{"compound": "Fe2CrO5", "space_group": "C2/c", "method": "r2SCAN meta-GGA", "average on-site plus induced spin moment μs per Fe [μB]": 4.62, "average on-site plus induced spin moment μs per Cr [μB]": 1.96}
{"compound": "VCoB", "space_group": "P-62m", "method": "r2SCAN meta-GGA", "average on-site plus induced spin moment μs per V [μB]": 0.49, "average on-site plus induced spin moment μs per Co [μB]": 1.11}
{"compound": "Ba2HfVO6", "space_group": "I4/mmm", "method": "r2SCAN+U", "average on-site plus induced spin moment μs per V [μB]": 1}
{"compound": "Sr2CoO2Cl2", "space_group": "I4/mmm", "method": "r2SCAN meta-GGA", "average on-site plus induced spin moment μs per Co [μB]": 2.84}